First-principles data

DFT (r2SCAN) predicts that the (111) surface of TiSi31C32 [P-43m] (remark: may be polar) has a surface energy of 3.89 J/m2. r²SCAN+rVV10 predicts that the (20$\bar{2}$5) face of Sb$_{3}$AsO$_{6}$ [R$\bar{3}$m] has a surface energy of 0.24 J/m2. DFT (r2SCAN) predicts that the (111) surface of ZnGa2SnN4 [I-42m] (remark: may be polar) has a surface energy of 1.85 J/m2. DFT-PBEsol gives the (210) surface of Ir2P [Fm-3m] a surface energy of 2.23 J/m2.